Calculated properties

clean (110) surface of molybdenum, reaction AlEt3 → AlEt2* + Et* (AlEt3 = triethylaluminium) at a full inhibitor layer of aniline (bound by aniline → C6H6N* + ½ H2; 2.6 per nm²), less one molecule per cell,, lateral cell area: 1.54 nm²; r2SCAN+rVV10 (remark: not checked against measurements); reaction energy (from the separated reactants to the adsorbed products): -2.17 eV
a-InGaZnO (In:Ga:Zn = 5:1:6), O atom (bonded to 4 Zn; 3.30 Å from the defect) at an O vacancy (charge +2; the missing O was bonded to 2 In and 2 Zn; nearest metals In at 2.5 Å, Zn at 2.6 Å, Zn at 2.6 Å, Zn at 2.6 Å and In at 2.7 Å); DFT-r2SCAN (remark: such values missed their lab check; a learned potential made the glass; the sign means little, as η is near 1); quadrupole coupling C_Q of ¹⁷O: -2.45 MHz; field-gradient asymmetry η: 0.96
compacted amorphous SiO2, one NH3 molecule, saddle-point configuration at one amorphous cell's Si11O11 ring bottleneck, nearest atom 2.13 Å from the center in the gas-free matrix, minimum penetrant–matrix distance H–O 1.93 Å; r2SCAN+rVV10 (remark: the glass is a bond-switching model; a lower path may be missing); harmonic wavenumber of the guest with the glass held still (7th highest mode): 610 cm-1; harmonic wavenumber of the guest with the glass held still (8th highest mode): 440 cm-1; harmonic wavenumber of the guest with the glass held still (9th highest mode): 370 cm-1; harmonic wavenumber of the guest with the glass held still (10th highest mode): 290 cm-1; harmonic wavenumber of the guest with the glass held still (11th highest mode): 220 cm-1
AlH2I on the Al-terminated (100) surface of RuAl; rev-vdW-DF2; zero-point energy change on adsorption: 0.08 eV; net Bader charge on the adsorbate: -0.43 e; work function change on adsorption (one adsorbate per 1.07 nm²): 0.60 eV; highest harmonic wavenumber of the adsorbate: 1369 cm-1
surface reaction SiHI2_ads → SiI2_ads + H_ads on NiSi(010) terminated by both Ni and Si atoms (axis convention b < a < c); rev-vdW-DF2 (remark: this method missed its lab check; a bond is so stretched that an adsorbate may be little more than its pieces; the barrier may be far too high, as the path may not begin at the reactant's lowest pose); activation barrier from the adsorbed reactant: 0.33 eV
a-Al2O3 with an OH site density of 7.2 sites/nm², full inhibitor layer of pyridine (bound by pyridine → pyridine*), 1.11 nm² periodic slab, molecular surface concentration 0.9 nm⁻²; r2SCAN+rVV10 (remark: one more molecule would fit; one patch of a glass that a learned potential made; the slab has a lower form); mean length of the N-Al bonds to the surface: 2.04 Å; mean Bader charge of a molecule's largest adsorbed fragment: 0.01 e; change in the cell's dipole moment from the uninhibited surface (positive if its positive end points outward): 0.66 e Å
(2×2)-O/Ru(0001) (0.25 ML, hcp hollow), O atom (bonded to Mo, and to 2 Ru of the surface) of intact adsorbed MoO2Cl2, at a coverage of 0.99/nm²; RPBE ΔSCF on r2SCAN+rVV10 geometries (remark: not checked against measurements; at best metastable, as a reacted form is lower); core-level O 1s binding-energy shift (relative to O bonded to Mo in gaseous MoO2Cl2, after adding the adsorbate-free surface's work function): -3.33 eV
Si(111) with one H bonded to every outermost Si atom, etch step (*Si)2SiF2 + HF(g) → (*Si)SiF3 + *SiH (HF breaking the Si-Si back bond; once the site has reacted with 1 HF), lateral cell area of 1.15 nm²; transition-state theory on ωB97M-V//r2SCAN+rVV10 with a CCSD(T) cluster correction (remark: r2SCAN+rVV10 missed its lab check on barriers); log10 of the rate of crossing the barrier in s⁻¹ (from the gas at 1 Torr, per free site, 25 °C): -19.6; log10 of the rate of crossing the barrier in s⁻¹ (from the gas at 1 Torr, per free site, 250 °C): -10.1; log10 of the rate of crossing the barrier in s⁻¹ (from the gas at 1 Torr, per free site, 600 °C): -5.0; log10 of the rate constant of crossing the barrier in s⁻¹ (from the adsorbed state, 25 °C): -13.8; log10 of the rate constant of crossing the barrier in s⁻¹ (from the adsorbed state, 250 °C): -3.0
single Ca adatom on the Al-terminated I4/mmm Al4Ca(112) surface, most stable bulk-truncated termination; DFT-PBEsol (remark: not checked against measurements); effective formation energy (against the bulk, stoichiometric crystal at 300 °C): 1.15 eV
gas-phase reaction BCl → B + Cl; a collision-limit estimate on ωB97M-V//PBE0-D3(BJ) (remark: not checked against measurements); log10 of an upper bound on the high-pressure rate constant in s⁻¹ (200 °C): -41.7; log10 of an upper bound on the high-pressure rate constant in s⁻¹ (300 °C): -31.7; log10 of an upper bound on the high-pressure rate constant in s⁻¹ (400 °C): -24.7
In4AsP3 [P-43m, no. 215], interstitial tantalum, alloy with ordered site occupancies; DFT-HSE06 (remark: a lower state may be missing; spin-orbit coupling matters here, and is left out; less sure for a partly filled d or f shell; this method missed its lab check); transition level above valence band (+2/+1): 1.04 eV; transition level below conduction band (+2/+1): 0.10 eV
Al-doped rutile TiO2 with 2 Al replacing Ti and 1 O vacancy per 16 formula units, single-domain epitaxial (110) film at 0 K, biaxial strain of +2%, fixed cell, most stable of the arrangements tested, Cm phase, ideal rutile frame with a ≤ b; r2SCAN+rVV10 with PBEsol's Born charges and ε∞ (remark: this method missed its lab check; the rutile cell can't hold a distortion that may lower it; for one orientation of the dopants; the cell is polar, so this may be a frozen ferroelectric's response; undoped rutile TiO2 comes out much too soft); mean static permittivity: 185; static permittivity normal to the film: 51.8; static permittivity along a: 177; static permittivity along b: 177; static permittivity along c: 200
amorphous InGaZnO4 (a-InGaZnO4), O atom (bonded to 1 In, 1 Ga and 2 Zn; 2.70 Å from the defect) at interstitial H (charge -1; as a hydroxyl; nearest metals Ga at 2.7 Å, In at 2.8 Å, In at 2.8 Å, Zn at 2.9 Å and In at 2.9 Å); DFT-r2SCAN (remark: not checked against measurements; a learned potential made the glass; it may ionize in a larger cell; metals trap two of the electrons, and in HSE06 such forms are almost never as stable as charge +1; without the cell's charged background, about 0.2 eV higher per unit of positive charge; with the core hole its sign may differ); initial-state O 1s binding-energy shift (relative to its element's mean in the defect-free film): -0.02 eV; initial-state O 1s binding-energy shift (relative to the same atom without the defect): -0.05 eV
β-trisilicon tetranitride, tantalum atom occupying a silicon lattice site, net spin moment: 0 μB for charge -1, 1 μB for charge -2; DFT-r2SCAN (remark: the spin is unsure; such values missed their lab check); relaxation energy (charge -1, from the geometry of charge -2): 0.75 eV; Huang Rhys factor (charge -1, from the geometry of charge -2): 18; effective phonon energy (charge -1, along the -1/-2 configuration coordinate): 34 meV; relaxation energy (charge -2, from the geometry of charge -1): 0.72 eV; Huang Rhys factor (charge -2, from the geometry of charge -1): 16; effective phonon energy (charge -2, along the -1/-2 configuration coordinate): 34 meV
germanium-doped ZrO2 in the polar Pca2_1 phase, Ge on 6.25% of cation sites, (001) layer strained biaxially by -1%, random alloy modelled by a single Zr30Ge2O64 SQS, no domain walls, long axis as 1 and polarization direction as 3, fluorite taken as the nonpolar reference; DFT-r2SCAN (remark: not checked against measurements); piezoelectric constant e33: -1.47 C/m²; piezoelectric constant e31: -2.13 C/m²; piezoelectric constant e32: -2.17 C/m²; piezoelectric constant e15: -0.33 C/m²; piezoelectric constant e24: 0.97 C/m²
Si0.5Ge0.5(100)-(2×1) with the dangling bond of each dimer atom saturated by one H, reaction Ge-H* + Si2H6 → Ge-SiH2(SiH3)* + H2, lateral cell area: 1.22 nm²; r2SCAN+rVV10 (remark: one random arrangement of the alloy); length of the new Si-Ge bond in the product: 2.39 Å